Task: estimate the r2SCAN result for SrTi2O5 (space group Cmcm, #63).
Answer: net magnetization 0.00 μ_B/atom

Q: What does B3LYP give for Bi5GaSi6O21 (space group P1, #1)?
A: The net magnetization is 0.00 μ_B/atom.